* ordered LiTa0.5Nb0.5O3 in P4/m: PET-OMat-S (machine-learned potential) incompressibility 145 GPa
* Li2NbBiO6 in R3, +2.4% biaxial strain in the (0001) plane: PW91 calculated electronic band gap 1.34 eV